Computed values

Nb2SrBa3O9 (space group P321, No. 150) | r2SCAN | density ρ: 5.89 g cm⁻³ | signed distance to the hull of all other phases (positive above): 5 meV atom⁻¹ | energy of cohesion: 6.27 eV atom⁻¹
InKTe2 (space group I4/mcm, No. 140) | r2SCAN+rVV10 | density ρ: 5.01 g cm⁻³ | signed distance to the hull of all other phases (positive above): -95 meV atom⁻¹ | energy of cohesion: 3.03 eV atom⁻¹
Co2HfSc2 (space group I4/mmm, No. 139) | PBE | density ρ: 7.23 g cm⁻³ | signed distance to the hull of all other phases (positive above): 33 meV atom⁻¹ | energy of cohesion: 5.24 eV atom⁻¹ | density of states at the Fermi level: 0.59 per eV per atom
MgSr2IF5 (space group C2/m, No. 12) | r2SCAN | density ρ: 4.33 g cm⁻³ | energy of cohesion: 4.85 eV atom⁻¹
V3RbO6 (space group C2/m, No. 12) | r2SCAN+U | density ρ: 3.67 g cm⁻³
WOCl3 (space group Immm, No. 71) | r2SCAN+rVV10 | density ρ: 4.56 g cm⁻³ | signed distance to the hull of all other phases (positive above): 8 meV atom⁻¹ | energy of cohesion: 4.51 eV atom⁻¹
Mn2CoO4 (space group Fddd, No. 70) | r2SCAN+U | density ρ: 5.07 g cm⁻³ | signed distance to the hull of all other phases (positive above): -29 meV atom⁻¹
cubic PbCsI3 | r2SCAN+rVV10 | density ρ: 4.86 g cm⁻³ | signed distance to the hull of all other phases (positive above): 59 meV atom⁻¹ | energy of cohesion: 2.79 eV atom⁻¹
KNbSe2 (space group P63/mmc) | r2SCAN | density ρ: 5.25 g cm⁻³ | signed distance to the hull of all other phases (positive above): 27 meV atom⁻¹ | energy of cohesion: 4.27 eV atom⁻¹
Y2Te3 (space group Fddd, No. 70) | PBE | density ρ: 5.26 g cm⁻³ | signed distance to the hull of all other phases (positive above): -91 meV atom⁻¹ | energy of cohesion: 4.57 eV atom⁻¹
PdAgTlBr6 (space group R3, No. 146) | r2SCAN+rVV10 | density ρ: 6.06 g cm⁻³ | signed distance to the hull of all other phases (positive above): 41 meV atom⁻¹ | energy of cohesion: 2.57 eV atom⁻¹
CoThNaH6 (space group F-43m, No. 216) | r2SCAN | density ρ: 6.26 g cm⁻³ | signed distance to the hull of all other phases (positive above): 0 meV atom⁻¹ | energy of cohesion: 3.28 eV atom⁻¹